Simulation summary

PBE0 run on TaLaO₄ in No. 13, +0.5% uniaxial strain along [001] finished: theoretical E_g = 6.28 eV
PBE+D3(BJ) run on Na₂H₂PCl in No. 38 finished: ρ = 1.812 g/cc, average nearest-neighbor distance ⟨d_NN⟩ = 2.065 Å, lattice parameter along the a axis = 3.535 Å, length of lattice vector b = 4.407 Å, lattice parameter c = 13.46 Å, average distance from the Na site to the atoms in its nearest-neighbour shell = 2.697 Å
r²SCAN run on Ga2NSb in P3m1 finished: ρ = 6.039 g/cc, average nearest-neighbor distance ⟨d_NN⟩ = 2.269 Å, lattice parameter along the a axis = 3.153 Å, lattice parameter c = 17.59 Å, average distance from the Sb site to its 4 nearest neighbors = 3.059 Å
PBE run on Ni₂PdPtSi₄ in No. 6, -1.2% biaxial strain in the (001) plane finished: density of states within about 0.2 eV of the Fermi energy = 0.290 states/eV per atom, strain-induced change in total energy = 3.267 meV per atom, mean biaxial stress (tension positive) = -3.149 GPa
PBE run on ordered ZnS₀.₅Se₀.₅ in No. 156 finished: ρ = 4.587 g/cc, average nearest-neighbor distance ⟨d_NN⟩ = 2.392 Å, lattice parameter along the a axis = 3.948 Å, lattice parameter c = 6.484 Å, average distance from the Zn site to its 4 nearest neighbors = 2.423 Å
PBEsol run on anatase-type ZrO₂, -1.5% uniaxial strain along [001] finished: min. optical phonon freq. at Γ (imag. as negative) = 132.2 cm⁻¹, average high-frequency dielectric constant = 4.484, zero-frequency electronic refractive index (directional average) = 2.118, Δn (n_e − n_o) = -0.047 [experiment: unstrained ZrO2 (baddeleyite, P21/c): size of the birefringence 0.07 (greatest minus least index); unstrained ZrO2 (phase not stated): electronic permittivity 4.8 (refractive index squared), refractive index 2.15 (visible)]
PBE run on B₂AsSb in No. 115 finished: lattice parameter along the a axis = 3.561 Å, lattice parameter c = 5.059 Å, ρ = 5.651 g/cc, average nearest-neighbor distance ⟨d_NN⟩ = 2.156 Å, shortest bond length from Sb to its first coordination sphere = 2.244 Å, d_max from Sb to its first coordination shell = 2.244 Å
PET-OMAD-S (machine-learned potential) run on In₂PdSi₂ in No. 164 finished: bulk modulus = 68 GPa
LDA run on Cd3GaN in Pm-3m finished: density of states within about 0.2 eV of the Fermi energy = 0.585 states/eV per atom
PBEsol run on PtBaSi₃ in No. 107, -1.5% uniaxial strain along [001] finished: lattice parameter along the a axis = 4.403 Å, lattice parameter c = 9.827 Å, ρ = 7.262 g/cc, average nearest-neighbor distance ⟨d_NN⟩ = 2.616 Å, shortest bond length from Si to its first coordination sphere = 2.446 Å, d_max from Si to its first coordination shell = 2.589 Å [experiment: unstrained PtBaSi3 (BaNiSn3 type, I4mm): a = 4.409, c = 10.013 Å]
PBE run on Ga₆Co₂RuLa in No. 63 finished: net magnetization = 0.10 μB per atom
GFN1-xTB (tight binding) run on NbMoSe4 in P-6m2 (remark: doubtful: it relaxed to a cell whose proportions differ from the given one's by over 8%) finished: average volume per atom = 18.8 Å³/atom
revPBE run on Gd2AuSn4 in P-4m2 finished: theoretical E_g = 0.00 eV
LDA run on Hg₂Cd₄SSe₅ in No. 156, +0.5% uniaxial strain along [0001] finished: strain-induced change in total energy = 0.112 meV per atom, tension-positive uniaxial stress = 0.336 GPa
PBEsol run on AlCu₂Co₂ in No. 44, -1.5% uniaxial strain along [100], other dimensions held (remark: doubtful) finished: tension-positive uniaxial stress = -4.442 GPa
PBE run on Cs2NaFeF6 in Fm-3m (remark: doubtful: it includes the strain energy of another functional's geometry) finished: formation energy = -2.81 eV atom⁻¹
PBEsol run on GeSe, sheet, +1.5% biaxial strain in its plane finished: electron affinity χ = 3.54 eV
HSE06 run on AlPN2, sheet, +0.8% biaxial strain in its plane finished: ionization energy = 6.63 eV
MACE-MPA-0 (machine-learned potential) run on ordered W₀.₇₅Mo₀.₂₅O₃ in No. 75 (remark: without LO-TO splitting) finished: highest optical phonon frequency at Γ = 1022 cm⁻¹
PET-OMat-S+D3(BJ) (machine-learned potential) run on ordered Ta₀.₅Nb₀.₅P in No. 7, +2% biaxial strain in the (001) plane, other dimensions held (remark: without LO-TO splitting) finished: highest optical phonon frequency at Γ = 388 cm⁻¹
PET-OMat-S (machine-learned potential) run on Sn2SeTe in R-3m, at 3 GPa (remark: without LO-TO splitting) finished: highest optical phonon frequency at Γ = 131 cm⁻¹
GW (G₀W₀@PBE) run on AlAs, +2.25% biaxial strain in the (001) plane finished: theoretical E_g = 1.81 eV [experiment: unstrained AlAs (cubic, F-43m): band gap 2.16 eV (indirect)]
LDA run on CuInSn2O6 in Pmm2 finished: average volume per atom = 13.7 Å³/atom
LDA run on TiSSe in P3m1, on the lattice of HfSSe (remark: doubtful: the gap is so narrow that the bands may be crossed or inverted) finished: theoretical minimum direct band gap = 0.161 eV